Simulation summary

Compound & System & Method & Remark & Result \\
\hline
AlH2(Me-amd) adsorbed on Al-terminated θ-CuAl2(001) & Me-amd: N,N'-dimethylacetamidinate & r2SCAN+rVV10//rev-vdW-DF2 & the same calculation in rev-vdW-DF2 missed its lab check on binding energies & harmonic free energy of adsorption at 10 Pa (400 °C) -0.24 eV \\
CH3N(CH3)CH2CH2NCH2 adsorbed on Al-terminated Ni2Al3(10-11) & - & RPBE//rev-vdW-DF2 & the same calculation in rev-vdW-DF2 missed its lab check on binding energies & harmonic free energy of adsorption at 10 Pa (200 °C) -0.12 eV; harmonic free energy of adsorption at 10 Pa (300 °C) 0.21 eV; harmonic free energy of adsorption at 10 Pa (400 °C) 0.53 eV \\
Al(CH$_{3}$)BrCl on the Al-terminated (110) surface of D0₂₃ ZrAl$_{3}$ & - & rev-vdW-DF2 & this method missed its lab check on binding energies & harmonic free energy of adsorption at 10 Pa (200 °C) -0.65 eV; harmonic free energy of adsorption at 10 Pa (300 °C) -0.38 eV; harmonic free energy of adsorption at 10 Pa (400 °C) -0.12 eV \\
BHCl2 adsorbed on Rh(100) & - & r2SCAN+rVV10//rev-vdW-DF2 & the same calculation in rev-vdW-DF2 missed its lab check on binding energies & harmonic free energy of adsorption at 10 Pa (200 °C) -1.13 eV; harmonic free energy of adsorption at 10 Pa (300 °C) -0.88 eV; harmonic free energy of adsorption at 10 Pa (400 °C) -0.63 eV \\
ScCl$_{3}$–ScSi(010) adsorption system (scandium/silicon surface termination, Miller indices in the c < a < b setting) & - & r2SCAN+rVV10//rev-vdW-DF2 & the same calculation in rev-vdW-DF2 missed its lab check on binding energies & harmonic free energy of adsorption at 10 Pa (200 °C) -2.85 eV; harmonic free energy of adsorption at 10 Pa (300 °C) -2.58 eV; harmonic free energy of adsorption at 10 Pa (400 °C) -2.31 eV \\
H2O adsorbed on Ir(100) & - & r2SCAN+rVV10//rev-vdW-DF2 & the same calculation in rev-vdW-DF2 missed its lab check on binding energies & harmonic free energy of adsorption at 10 Pa (200 °C) 0.33 eV; harmonic free energy of adsorption at 10 Pa (300 °C) 0.54 eV; harmonic free energy of adsorption at 10 Pa (400 °C) 0.74 eV \\
Al(CH3CH(CH2)CH3)2I adsorbed on Al/Cu-terminated η2-CuAl(001) (axes b < c < a) & - & optB88-vdW//rev-vdW-DF2 & the same calculation in rev-vdW-DF2 missed its lab check on binding energies & harmonic free energy of adsorption at 10 Pa (200 °C) -0.60 eV; harmonic free energy of adsorption at 10 Pa (300 °C) -0.30 eV; harmonic free energy of adsorption at 10 Pa (400 °C) 0.00 eV \\
AlH$_{2}$(CH$_{3}$) adsorbed on the Al/Ru termination of RuAl(110) & - & optB88-vdW//rev-vdW-DF2 & the same calculation in rev-vdW-DF2 missed its lab check on binding energies; a bond is so stretched that an adsorbate may be little more than its pieces & harmonic free energy of adsorption at 10 Pa (200 °C) -2.54 eV; harmonic free energy of adsorption at 10 Pa (300 °C) -2.30 eV; harmonic free energy of adsorption at 10 Pa (400 °C) -2.06 eV \\
cyclo[CH$_{2}$CH$_{2}$CH$_{2}$CH$_{2}$CH$_{2}$CH$_{2}$] adsorbed on Mo/Si-terminated tetragonal MoSi$_{2}$(110) & - & r2SCAN+rVV10//rev-vdW-DF2 & the same calculation in rev-vdW-DF2 missed its lab check on binding energies & harmonic free energy of adsorption at 10 Pa (200 °C) 0.43 eV; harmonic free energy of adsorption at 10 Pa (300 °C) 0.66 eV; harmonic free energy of adsorption at 10 Pa (400 °C) 0.88 eV \\
CH$_{2}$CHNCH$_{2}$ on Al-terminated NiAl(100) & - & r2SCAN+rVV10//rev-vdW-DF2 & the same calculation in rev-vdW-DF2 missed its lab check on binding energies & harmonic free energy of adsorption at 10 Pa (200 °C) -2.21 eV; harmonic free energy of adsorption at 10 Pa (300 °C) -1.91 eV; harmonic free energy of adsorption at 10 Pa (400 °C) -1.62 eV \\